Calculated properties

Crystal & Space group & Case & Functional & Volume [Å³ per atom] \\
\hline
Al$_{2}$Ga$_{2}$GeO$_{8}$ & C2/m, monoclinic & [010] axis strained uniaxially by +0.5% & PET-MAD-S 1.6 (machine-learned potential) & 10.3 \\
GaB$_{3}$N$_{2}$P$_{2}$ & Amm2, orthorhombic & - & GGA-PBEsol & 10.3 \\
ordered Ga$_{0.75}$Al$_{0.25}$N & Pm, monoclinic & at 16 GPa & DFT-LDA & 10.2 \\
TiTaAl$_{6}$ intermetallic & Cmmm, orthorhombic & - & PET-MAD-S 1.6 (machine-learned potential) & 15.6 \\